{"compound": "Al2 Pt1", "space_group": "No. 225", "system": "vacancy-mediated migration of zinc, occupying the Al lattice site, associated with a missing Al atom", "method": "r2SCAN", "remark": "this method missed its lab check", "activation energy of diffusion at a fixed vacancy concentration [eV]": 0.99}
{"compound": "Si2 Ti1", "space_group": "No. 63", "system": "vacancy-mediated migration of indium, replacing silicon, paired with a silicon vacancy, with a < c < b", "method": "RPBE on r2SCAN geometries", "remark": "the same calculation in r2SCAN missed its lab check", "activation energy of diffusion at a fixed vacancy concentration [eV]": 0.57}
{"compound": "Al1 Sc1", "space_group": "No. 221", "system": "vacancy-mediated migration of antimony, occupying the Sc lattice site, associated with a missing Sc atom", "method": "r2SCAN", "remark": "this method missed its lab check; the whole cell distorts, so it may depend on the cell's size; may not be converged with the cell's size; an upper bound", "activation energy of diffusion at a fixed vacancy concentration [eV]": 0.54}
{"compound": "Al3 Ru2", "space_group": "No. 139", "system": "vacancy-mediated migration of potassium, occupying the Ru lattice site, associated with a missing Ru atom", "method": "PBEsol on r2SCAN geometries", "remark": "the same calculation in r2SCAN missed its lab check; may not be converged with the cell's size", "activation energy of diffusion at a fixed vacancy concentration [eV]": 2.28}
{"compound": "C1 Zr1", "space_group": "No. 225", "system": "vacancy-mediated migration of germanium, occupying the Zr lattice site, associated with a missing Zr atom", "method": "PBEsol on r2SCAN geometries", "remark": "the same calculation in r2SCAN missed its lab check; a lower path may be missing", "activation energy of diffusion at a fixed vacancy concentration [eV]": 1.88}
{"compound": "Nb1 Si2", "space_group": "No. 180", "system": "vacancy-mediated migration of aluminum, occupying the Si lattice site, associated with a missing Si atom", "method": "optB86b-vdW on r2SCAN geometries", "remark": "the same calculation in r2SCAN missed its lab check", "activation energy of diffusion at a fixed vacancy concentration [eV]": 0.75}
{"compound": "Al2 Au1", "space_group": "No. 225", "system": "vacancy-mediated migration of platinum, starting from Pt_Al + V_Al, lowest-energy pair with Pt moved to the Au site", "method": "RPBE on r2SCAN geometries", "remark": "the same calculation in r2SCAN missed its lab check", "activation energy of diffusion at a fixed vacancy concentration [eV]": 0.55}
{"compound": "RuTi", "space_group": "Pm-3m", "system": "Ag migration by the vacancy mechanism, on Ru's site, paired with a vacancy of Ru", "method": "optB86b-vdW on r2SCAN geometries", "remark": "the same calculation in r2SCAN missed its lab check; an upper bound", "activation energy of diffusion at a fixed vacancy concentration [eV]": 3.72}
{"compound": "B2 Hf1", "space_group": "No. 191", "system": "vacancy-mediated migration of manganese, occupying the Hf lattice site, associated with a missing Hf atom", "method": "optB86b-vdW on r2SCAN geometries", "remark": "the same calculation in r2SCAN missed its lab check; may not be converged with the cell's size", "activation energy of diffusion at a fixed vacancy concentration [eV]": 5.26}
{"compound": "C1 Mo2", "space_group": "No. 60", "system": "vacancy-mediated migration of chromium, replacing molybdenum, paired with a molybdenum vacancy, with a < c < b", "method": "RPBE on r2SCAN geometries", "remark": "the same calculation in r2SCAN missed its lab check", "activation energy of diffusion at a fixed vacancy concentration [eV]": 2.46}
{"compound": "Al1 C1 V2", "space_group": "No. 194", "system": "vacancy-mediated migration of germanium, occupying the Al lattice site, associated with a missing Al atom", "method": "PBEsol on r2SCAN geometries", "remark": "the same calculation in r2SCAN missed its lab check", "activation energy of diffusion at a fixed vacancy concentration [eV]": 0.60}
{"compound": "C1 Hf1", "space_group": "No. 225", "system": "vacancy-mediated migration of lithium, occupying the Hf lattice site, associated with a missing Hf atom", "method": "optB86b-vdW on r2SCAN geometries", "remark": "the same calculation in r2SCAN missed its lab check", "activation energy of diffusion at a fixed vacancy concentration [eV]": 2.30}